Computed values

1. reaction TiF4* + SiH3* → TiF3* + SiH3F* on Si-terminated C49-TiSi2(021) (axes a < c < b): harmonic transition-state theory on r2SCAN+rVV10//rev-vdW-DF2 (remark: the same calculation in rev-vdW-DF2 missed its lab check on barriers; the surface itself rearranges; only an estimate, as no saddle converged; further bonds break past the saddle) log10 of the reverse rate constant in s⁻¹ at 300 °C, per site at unit coverages 6.8
2. monoclinic HfO2 (P21/c), Si on Hf's site next to interstitial F, charge -1, C1 symmetry, local vibrational mode: the 2nd highest of 4, mainly a stretch of O-Si: PBEsol at r2SCAN's lattice (remark: its lab check passed, but had no case like this) vibrational frequency in the harmonic approximation 1014 cm-1
3. (101)-oriented alpha-cristobalite SiO2 with 4.9 Q3 Si-OH surface sites per nm², band of the bend of CH bonded to two C and Hf (the 2nd highest in wavenumber of 6 such; one mode per cell) at the reacting site after the step O-Hf(C5H5)(NMe2)2* → O-HfH(C5H5)(NMe2)* + MeN=CH2 (earlier: HfCp(NMe2)3 binds at O-H and loses NMe2 as HNMe2), lateral cell size 1.6 nm²: PBEsol (remark: not checked against measurements; the product may have lower forms) surface-normal component of the infrared intensity per cell 0.4 km/mol
4. bare RuAl(110), surface Al atom (bonded to 6 Ru and 2 Al, and to Nb of the adsorbate; 0.3 Å below the adsorbate-free surface's top heavy atom) beside intact adsorbed NbCl5, coverage 1.00 per nm²: r2SCAN ΔSCF on r2SCAN+rVV10 geometries (remark: its lab check passed, but had no case like this; at best metastable, as a reacted form is lower) Al 2p3/2 chemical shift referenced to the substrate's own Al 2p3/2 line -0.27 eV, initial-state contribution to the substrate-referenced aluminum 2p3/2 binding-energy shift -0.14 eV, Al 2p3/2 final-state shift vs. the substrate line -0.13 eV
5. bare (0001) face of ruthenium, reaction Ru(C6H6)(chd) → Ru(chd)* + C6H6* (Ru(C6H6)(chd) = (benzene)(1,3-cyclohexadiene)ruthenium) at a full inhibitor layer of acetic acid (bound by AcOH → C2H3O2* + ½ H2; 7.6 per nm²), 1.57 nm² supercell, gas pressure 10 Pa: transition-state theory on r2SCAN+rVV10 (remark: not checked against measurements; a structure isn't fully relaxed; a surface atom is drawn up, over an unknown barrier; from a constrained structure, not a true saddle; the final products' energy is unknown; the top may be a constrained point on the way into the layer; with estimated vibrations) log10 of the net rate per site in s⁻¹ at 150 °C, ignoring competing reactions -68.4, log10 of the net rate per site in s⁻¹ at 250 °C, ignoring competing reactions -55.6, log10 of the net rate per site in s⁻¹ at 350 °C, ignoring competing reactions -46.8
6. amorphous In-Ga-Zn oxide (In:Ga:Zn = 2:3:1), O atom (bonded to 1 In and 2 Ga; 2.84 Å from the defect) at an O vacancy holding two H (charge +2; as one H on metal and a hydroxyl; the missing O was bonded to 2 In, 1 Ga and 1 Zn; nearest metals Ga at 1.8 Å, In at 2.2 Å, Zn at 2.5 Å, In at 2.5 Å and In at 3.6 Å): r2SCAN (remark: not checked against measurements; a learned potential made the glass; without the cell's charged background, about 0.2 eV higher per unit of positive charge; with the core hole its sign may differ) ΔEB(O 1s, initial state) with respect to the pristine-film O average 0.38 eV, defect-induced initial-state shift in the O 1s binding energy of the same atom 0.19 eV
7. adsorbed OH on the Co/Si-terminated (110) surface of CoSi2, simulation cell of 1.21 nm² in the surface plane: r2SCAN+rVV10//rev-vdW-DF2 (remark: not checked against measurements; the surface itself rearranges; at best metastable in rev-vdW-DF2; may be far too high, as forms that rebuild the surface were set aside) average formation energy per adsorbate at a coverage of 14.8 nm⁻², relative to gas-phase H2O and H2 -0.85 eV
8. otherwise hydrogen-covered silicon (001)-(2×1) surface with SB steps in the rebonded configuration, reaction GeH3* + H* → GeH2* + H2(g) (elimination from an adsorbed fragment; the group's H leaves with the other site's H, and its Ge atom bonds to that site) at two neighbouring rebonded atoms at a step's foot (Si-GeH3 and Si-H), 4.73 nm² slab cell: transition-state theory on RPBE//r2SCAN+rVV10 (remark: not checked against measurements) log10 of the rate constant in s⁻¹ at 400 °C -6.3, log10 of the rate constant in s⁻¹ at 600 °C -1.8, log10 of the rate constant in s⁻¹ at 800 °C 1.0, log10 of the rate constant in s⁻¹ at 1000 °C 2.9
9. V_O defect in the interface region of a-HfO2 on a-InGaZn4O7, layer: amorphous InGaZn4O7, distance from interface 2: 0.1 Å, bonded atoms: 2 Hf + 1 Zn: HSE06 (remark: one site in one model; shallow levels aren't counted; a lower structure may be missing) stable charge q between the valence and conduction band edges of a-InGaZn4O7 2 e
10. gaseous ZrCpF2, name: (cyclopentadienyl)difluorozirconium: binary-encounter-Bethe (BEB) theory on Hartree-Fock orbitals with an ωB97M-V threshold (remark: not checked against measurements; Hartree-Fock's electronic state may differ from DFT's) total EI cross section (8 eV) 0.186 Å², total EI cross section (10 eV) 0.541 Å², total EI cross section (12 eV) 1.38 Å², total EI cross section (15 eV) 2.48 Å², total EI cross section (20 eV) 5.30 Å², total EI cross section (30 eV) 10.1 Å²
11. a-InZnO (In:Zn = 1:1), O atom (bonded to 2 In and 2 Zn; 3.33 Å from the defect) at an O vacancy (charge 0; the missing O was bonded to 2 In and 1 Zn; nearest metals In at 1.7 Å, Zn at 1.7 Å, In at 1.8 Å, Zn at 3.4 Å and Zn at 3.5 Å): LAK on r2SCAN geometries (remark: such values missed their lab check; a learned potential made the glass; the sign means little, as η is near 1) C_Q (e²qQ/h) of ¹⁷O -2.59 MHz
12. Zr_Al in CuAl2(001) (θ phase, Al termination, depth 4.7 Å): r2SCAN+rVV10 on rescaled rev-vdW-DF2 geometries (remark: the same calculation in rev-vdW-DF2 missed its lab check on pure metals) Zr_Al defect formation energy with chemical potentials from solid Zr and solid Al -0.63 eV
13. Te substituting for W in free-standing monolayer 2H-WTe2: r2SCAN+rVV10 stable defect charge q (EF = midgap) 0.00 e
14. rutile-phase TiO2, coherent (101) epitaxy on MoO2, film symmetry P1, in the basis of the undistorted rutile cell: r2SCAN+rVV10 (remark: not checked against measurements; undoped rutile TiO2 comes out much too soft) polar displacement parallel to a averaged over titanium sites 0.001 angstrom, mean polar displacement Δ_Ti along b 0.001 angstrom, average polar displacement of Ti along c 0.002 angstrom, ionic polarisation (point-charge model, formal valences) 0.5 μC/cm²
15. niobium–tungsten neutral-atom pair in isolation, lowest-lying state found, measured from the free-atom dissociation limit: scalar-relativistic PBE0 (remark: not checked against measurements; lacks spin-orbit coupling, which matters here) pair interaction energy at an interatomic distance of 1.1 Å 127.6 eV, pair interaction energy at an interatomic distance of 1.2 Å 75.25 eV, pair interaction energy at an interatomic distance of 1.3 Å 43.04 eV, pair interaction energy at an interatomic distance of 1.4 Å 23.18 eV, pair interaction energy at an interatomic distance of 1.5 Å 11.14 eV, pair interaction energy at an interatomic distance of 1.6 Å 4.114 eV
16. gaseous Hf(CH2SiMe3)(NMe2)3: PBE0-D3(BJ) distance from the central Hf to the ligand C atom 2.238 angstrom, distance from the central Hf to the ligand N atom 2.026 angstrom, intrinsic atomic orbital charge on the central Hf 1.36 e, Bader charge of the central Hf atom 2.39 e
17. self-trapped holes (a peroxide at charge +2) in amorphous In-Zn oxide (In:Zn = 1:5), on atoms within a few Å of an O site at the top of the valence band, originally bonded to Zn at 1.94 Å, Zn at 1.99 Å, Zn at 2.03 Å, Zn at 2.06 Å: HSE06 (relaxed in HSE06) (remark: a learned potential made the glass; not checked against measurements, and a related check on crystals missed; one site in one model; includes a lasting rearrangement of the glass) U_eff -0.74 eV
18. decomposition of surface-bound AlHCl2 to surface-bound AlHCl and chlorine adatom on Ir(111): harmonic transition-state theory on r2SCAN+rVV10//rev-vdW-DF2 (remark: the same calculation in rev-vdW-DF2 missed its lab check on barriers) log10 of the fraction of gas-phase collisions with the surface that lead to reaction at 300 °C 0.0
19. melt-quenched TiN thin film on bcc W(100), layer areal density 44 atoms/nm², average of 2 samples, 161 Å² in-plane cell: LAK + Boltzmann transport (remark: the same calculation in r2SCAN missed its lab check; a learned potential made the layer; the bare face reconstructs in this cell; so thin a layer can crystallize, which makes the result depend on the cell; a lower electronic state was found but not used) diffuse scattering fraction 1 - p (0 for specular scattering) 0.774, one surface's contribution to (ρ − ρ0)d in a thick film 17.74 μΩ cm nm
20. cleavage of the VF3–O bond in gas-phase VOF3: ωB97M-V//ωB97X-D3(BJ) (remark: not checked against measurements; unsure, as CCSD(T) disagrees) bond dissociation energy D_0 5.18 eV
21. tetragonal PdZr2Sb3 (P-4m2, No. 115), relaxed using the r2SCAN functional: PBEsol average carrier speed at the Fermi level 5.47 ×10⁵ m/s
22. monoclinic hafnium zirconate (P2_1, No. 4), phosphorus at the hafnium position, atomically ordered alloy: r2SCAN with HSE06 band edges (remark: the host's gap may be too narrow; this method missed its lab check) (+/-) thermodynamic transition level above the valence band edge 3.28 eV, (+/-) thermodynamic transition level below the conduction band edge 2.43 eV
23. low-density amorphous InGaZnO4 (mass density 5.24 g/cm³) containing an H_i defect, S8 (168-atom structural model): HSE06 (relaxed in HSE06) (remark: a learned potential made the glass; the activation energy is too high, to judge by measurements) long-range migration enthalpy Em from the ground-state site, q = +1 1.62 eV
24. 4H-SiC (P63mc) doped with antimony to 3.0×10²¹ cm⁻³ (6.25% of the silicon sites), periodic supercell, dopant charge state q = 0, k site next to 4 C, undoped r2SCAN cell parameters, site point group 3m, SOC not included: TASK on r2SCAN geometries (remark: the same calculation in HSE06 missed its lab check; another form is close in energy, and other methods may prefer it) optical effective mass of electrons m*_opt 0.510 m₀, unscreened plasma energy ħω_p 2.86 eV
25. gaseous Nb(OH)3⁻, doublet, anion of: trihydroxoniobium: ωB97X-D3(BJ) zero-point energy EZP 1.004 eV, lowest harmonic vibrational frequency 96 cm-1, highest harmonic frequency 3973 cm-1
26. an isolated pair of neutral Kr and Nb atoms, lowest electronic state found, head-on collision, by centre-of-mass energy: scalar-relativistic MP2 (remark: not checked against measurements) distance of closest approach at 1000 eV 0.636 angstrom, distance of closest approach at 3000 eV 0.458 angstrom
27. Si28B24N54C8H10 model of amorphous SiBCN with 8 at.% hydrogen, one Kr atom, at the limiting constriction of one cell, ringed by 3 Si, 4 B, 1 C and 6 N atoms, centre 1.44 Å from the nearest atom of the unperturbed matrix, nearest contact Kr–H at 2.46 Å: r2SCAN on r2SCAN+rVV10 geometries (remark: not checked against measurements; the glass is a bond-switching model; bonds of the glass change) percolation barrier for permeation through the glass, measured from the free gas 3.69 eV, ETS − E_min for diffusion (TS: highest point of the easiest path through the glass, min: lowest-energy site) 3.82 eV
28. SiO2 on Si(001) (model 2), Si dangling bond (backed by three Si, a centre of the Pb family) near the interface, 1.3 Å into the Si from interface 2: TASK (remark: one site in one model; the same calculation in HSE06 failed its lab check) 0/-1 trap level above the silicon valence band edge 0.54 eV
29. bare Rh(111), surface Rh atom (bonded to 9 Rh, and to C of the adsorbate; level with the adsorbate-free surface's top heavy atom; one of 3 alike) beside the adsorbed product of the step InMe3 → InMe2* + Me*, coverage 1.01 per nm²: PBEsol ΔSCF on r2SCAN+rVV10 geometries (remark: its lab check passed, but had no case like this; the product may have lower forms) Rh 3d5/2 BE (vs. EF, one-point calibration to experiment) 306.93 eV, Rh 3d5/2 chemical shift referenced to the substrate's own Rh 3d5/2 line -0.28 eV
30. the reaction TaH3Cp2* + H* → TaH3(Cp)* + CpH* on Si-terminated TaSi2(10-12): r2SCAN+rVV10//rev-vdW-DF2 (remark: this method puts whole depositions too far uphill; the surface itself rearranges) reaction energy with each species adsorbed separately -1.33 eV
31. excess Pb atom dissolved in porous OSG (SiCOH) at two methyl groups per three Si, q = +1, cell-to-cell mean: HSE06 on r2SCAN geometries (remark: not checked against measurements; the glass is a bond-switching model; a saddle is unconfirmed) barrier to diffuse 10 Å from its lowest-energy site 0.76 eV
32. hexagonal YAl3 (P6_3/mmc, No. 194), yttrium antisite on the aluminum site: r2SCAN + dilute-defect thermodynamics (remark: not checked against measurements) effective E_f of the defect in stoichiometric material at low T 3.05 eV